First-principles data

Compound & Space group & measured & Method & Result \\
\hline
MnCuPt8Pd6 & Cmmm, no. 65 & - & DFT (PBEsol) & mass density 16.62 g/cm³; ⟨d_NN⟩ 2.712 Å; lattice parameter along the a axis 5.453 Å; b-axis lattice constant 15.57 Å; unit-cell parameter c 5.453 Å; average nearest-neighbor distance around Mn (CN = 12) 2.714 Å \\
PdPt3Au2Zn2 & I4mm & - & DFT (r2SCAN) & mass density 16.61 g/cm³; ⟨d_NN⟩ 2.673 Å; lattice parameter along the a axis 4.082 Å; unit-cell parameter c 14.59 Å; average nearest-neighbor distance around Pd (CN = 13) 2.823 Å; average nearest-neighbor distance around Pt (CN = 13) 2.828 Å \\
MgZn3Se2S2 & Cmm2, no. 35 & - & DFT (PBEsol) & mass density 4.250 g/cm³; ⟨d_NN⟩ 2.380 Å; lattice parameter along the a axis 7.852 Å; b-axis lattice constant 7.910 Å; unit-cell parameter c 5.568 Å; average nearest-neighbor distance around S (CN = 4) 2.370 Å \\
Pt4SeS7 & Pm, no. 6 & - & HSE06+D3 & mass density 7.709 g/cm³; ⟨d_NN⟩ 2.378 Å; lattice parameter along the a axis 6.138 Å; b-axis lattice constant 3.543 Å; unit-cell parameter c 10.93 Å; conventional-cell β 100.8 deg \\
Y3Sn4 & Cmcm & - & DFT (r2SCAN) & mass density 6.415 g/cm³; ⟨d_NN⟩ 3.051 Å; lattice parameter along the a axis 4.328 Å; b-axis lattice constant 11.45 Å; unit-cell parameter c 15.49 Å; average nearest-neighbor distance around Sn (CN = 8) 3.154 Å \\
SnGePb5Si & P222, no. 16 & - & DFT (r2SCAN) & mass density 7.345 g/cm³; ⟨d_NN⟩ 2.795 Å; lattice parameter along the a axis 6.529 Å; b-axis lattice constant 6.549 Å; unit-cell parameter c 6.638 Å; average nearest-neighbor distance around Si (CN = 4) 2.742 Å \\
Y4Hf2As5P & Cm, no. 8 & - & DFT (r2SCAN) & mass density 6.918 g/cm³; ⟨d_NN⟩ 2.776 Å; lattice parameter along the a axis 20.79 Å; b-axis lattice constant 3.973 Å; unit-cell parameter c 6.887 Å; conventional-cell β 109.3 deg \\
Mn3NiSe6 & R-3, no. 148 & - & DFT (PBEsol) & mass density 6.564 g/cm³; ⟨d_NN⟩ 2.451 Å; lattice parameter along the a axis 6.071 Å; unit-cell parameter c 16.58 Å; average nearest-neighbor distance around Ni (CN = 6) 2.452 Å; average nearest-neighbor distance around Mn (CN = 6) 2.464 Å \\
Li2AlGaSe4 & Pc, no. 7 & - & DFT (PBEsol) & mass density 3.817 g/cm³; ⟨d_NN⟩ 2.438 Å; lattice parameter along the a axis 6.789 Å; b-axis lattice constant 8.314 Å; unit-cell parameter c 6.791 Å; conventional-cell β 104.5 deg \\
Bi4SeTe5 & P2/m & - & r²SCAN+D3(BJ) & mass density 7.583 g/cm³; ⟨d_NN⟩ 3.070 Å; lattice parameter along the a axis 7.522 Å; b-axis lattice constant 4.347 Å; unit-cell parameter c 10.69 Å; conventional-cell β 103.4 deg \\
InGaAl6Sb8 & Cm, no. 8 & - & DFT (PBEsol) & mass density 4.591 g/cm³; ⟨d_NN⟩ 2.671 Å; lattice parameter along the a axis 29.76 Å; b-axis lattice constant 4.385 Å; unit-cell parameter c 7.567 Å; conventional-cell β 104.7 deg \\
TaTiNb16 & C2/m & - & DFT (PBEsol) & mass density 9.088 g/cm³; ⟨d_NN⟩ 2.817 Å; lattice parameter along the a axis 10.32 Å; b-axis lattice constant 9.801 Å; unit-cell parameter c 6.533 Å; conventional-cell β 108.4 deg \\
Co4Ga & I4/m & - & DFT (PBEsol) & mass density 9.374 g/cm³; ⟨d_NN⟩ 2.432 Å; lattice parameter along the a axis 5.545 Å; unit-cell parameter c 3.519 Å; average nearest-neighbor distance around Co (CN = 12) 2.480 Å \\
Ca4MgTeS4 & Immm, no. 71 & - & DFT (r2SCAN) & mass density 3.068 g/cm³; ⟨d_NN⟩ 2.834 Å; lattice parameter along the a axis 4.082 Å; b-axis lattice constant 5.727 Å; unit-cell parameter c 20.39 Å; average nearest-neighbor distance around S (CN = 6) 2.857 Å \\
Na4TaNb3Se6Te2 & Cm & - & DFT (PBEsol) & mass density 6.316 g/cm³; ⟨d_NN⟩ 2.706 Å; lattice parameter along the a axis 31.18 Å; b-axis lattice constant 3.567 Å; unit-cell parameter c 6.177 Å; conventional-cell β 101.4 deg \\
HfZr3Cl8 & Cm, no. 8 & - & rVV10 & mass density 4.638 g/cm³; ⟨d_NN⟩ 2.616 Å; lattice parameter along the a axis 11.79 Å; b-axis lattice constant 6.832 Å; unit-cell parameter c 7.158 Å; conventional-cell β 114.0 deg \\
Sc4Pb5Ge3 & Cm, no. 8 & - & DFT (PBEsol) & mass density 8.818 g/cm³; ⟨d_NN⟩ 2.935 Å; lattice parameter along the a axis 8.349 Å; b-axis lattice constant 8.360 Å; unit-cell parameter c 8.015 Å; conventional-cell β 105.1 deg \\
Ba2IrCuS5O & Cm, no. 8 & - & DFT (PBEsol) & mass density 5.936 g/cm³; ⟨d_NN⟩ 2.214 Å; lattice parameter along the a axis 7.743 Å; b-axis lattice constant 10.39 Å; unit-cell parameter c 6.041 Å; conventional-cell β 125.5 deg \\
MgLu2Ni9 & R3m, no. 160 & - & DFT (r2SCAN) & mass density 9.451 g/cm³; ⟨d_NN⟩ 2.492 Å; lattice parameter along the a axis 4.824 Å; unit-cell parameter c 23.61 Å; average nearest-neighbor distance around Lu (CN = 15) 2.920 Å \\
NiPdCuSn & F-43m & - & DFT (r2SCAN) & mass density 10.07 g/cm³; ⟨d_NN⟩ 2.650 Å; average nearest-neighbor distance around Ni (CN = 8) 2.650 Å; average nearest-neighbor distance around Pd (CN = 8) 2.650 Å \\
Ti2Pt2AlSb & I-42d, no. 122 & - & hybrid DFT (HSE06) & mass density 9.464 g/cm³; ⟨d_NN⟩ 2.572 Å; lattice parameter along the a axis 6.057 Å; unit-cell parameter c 12.14 Å; average nearest-neighbor distance around Al (CN = 10) 2.839 Å \\
TaTi3Pt2Al6 & P3m1, no. 156 & - & DFT (r2SCAN) & mass density 7.805 g/cm³; ⟨d_NN⟩ 2.650 Å; lattice parameter along the a axis 5.163 Å; unit-cell parameter c 8.077 Å; average nearest-neighbor distance around Ta (CN = 16) 3.008 Å; average nearest-neighbor distance around Ti (CN = 16) 3.018 Å \\
SnSO & Imma, no. 74 & SnSO (phase not stated): density 5.31 g/cm³ (experimental, not X-ray) & DFT (r2SCAN) & mass density 4.967 g/cm³; ⟨d_NN⟩ 2.249 Å; lattice parameter along the a axis 6.685 Å; b-axis lattice constant 7.335 Å; unit-cell parameter c 9.096 Å; average nearest-neighbor distance around S (CN = 3) 2.539 Å \\
MgLa2FeSeS5 & P1, no. 1 & - & DFT (PBEsol) & mass density 4.918 g/cm³; ⟨d_NN⟩ 2.415 Å; lattice parameter along the a axis 6.090 Å; b-axis lattice constant 6.345 Å; unit-cell parameter c 6.522 Å; average nearest-neighbor distance around S (CN = 2) 2.393 Å \\
Rb2Li4Ac2Bi3Sb & Cm, no. 8 & - & hybrid DFT (HSE06) & mass density 5.836 g/cm³; ⟨d_NN⟩ 3.086 Å; lattice parameter along the a axis 21.02 Å; b-axis lattice constant 4.893 Å; unit-cell parameter c 8.469 Å; conventional-cell β 113.8 deg \\
LaYCu4O8 & I-4, no. 82 & - & DFT (r2SCAN) & mass density 6.319 g/cm³; ⟨d_NN⟩ 1.964 Å; lattice parameter along the a axis 5.759 Å; unit-cell parameter c 9.667 Å; average nearest-neighbor distance around La (CN = 8) 2.507 Å; average nearest-neighbor distance around Y (CN = 8) 2.386 Å \\
Ba2Y2LiCuSe6 & Pm, no. 6 & - & DFT (PBEsol) & mass density 5.235 g/cm³; ⟨d_NN⟩ 2.724 Å; lattice parameter along the a axis 8.686 Å; b-axis lattice constant 4.139 Å; unit-cell parameter c 9.114 Å; conventional-cell β 105.2 deg \\
Cu4I3Cl & P-43m & - & DFT (r2SCAN) & mass density 5.522 g/cm³; ⟨d_NN⟩ 2.465 Å; lattice parameter along the a axis 5.864 Å; average nearest-neighbor distance around I (CN = 4) 2.593 Å; average nearest-neighbor distance around Cl (CN = 4) 2.388 Å \\
Ca4Ru4B3C & I4mm, no. 107 & - & DFT (r2SCAN) & mass density 4.019 g/cm³; ⟨d_NN⟩ 2.352 Å; lattice parameter along the a axis 5.598 Å; unit-cell parameter c 16.06 Å; average nearest-neighbor distance around B (CN = 4) 2.102 Å; average nearest-neighbor distance around C (CN = 4) 2.019 Å \\
Pb4CdTe2S3 & Immm & - & hybrid DFT (HSE06) & mass density 7.463 g/cm³; ⟨d_NN⟩ 2.909 Å; lattice parameter along the a axis 4.270 Å; b-axis lattice constant 6.274 Å; unit-cell parameter c 21.47 Å; average nearest-neighbor distance around Te (CN = 6) 3.125 Å \\
Rh3Co3Ru2 & P2/m, no. 10 & - & DFT (r2SCAN) & mass density 10.99 g/cm³; ⟨d_NN⟩ 2.601 Å; lattice parameter along the a axis 4.546 Å; b-axis lattice constant 2.658 Å; unit-cell parameter c 8.770 Å; conventional-cell β 101.4 deg \\
Sr2Pd2SiGe5 & Amm2 & - & DFT (r2SCAN) & mass density 6.390 g/cm³; ⟨d_NN⟩ 2.648 Å; lattice parameter along the a axis 6.303 Å; b-axis lattice constant 6.301 Å; unit-cell parameter c 10.20 Å; average nearest-neighbor distance around Si (CN = 4) 2.573 Å \\